First-principles data

| Crystal | System | Theory | Remark | Log10 of the rate constant in s⁻¹ (200 °C) | Log10 of the rate constant in s⁻¹ (300 °C) | Log10 of the rate constant in s⁻¹ (400 °C) |
|---|---|---|---|---|---|---|
| inward diffusion of Cl at the Al/Sc-terminated Al3Sc(111) surface | 1.1 Cl atoms/nm², from its most stable site on the surface to that 2.15 to 4.3 Å deep | r2SCAN+rVV10 + harmonic transition-state theory on rescaled rev-vdW-DF2 geometries and vibrations | not checked against measurements; the saddle leads to a state with a displaced host atom | -48.0 | -37.6 | -30.3 |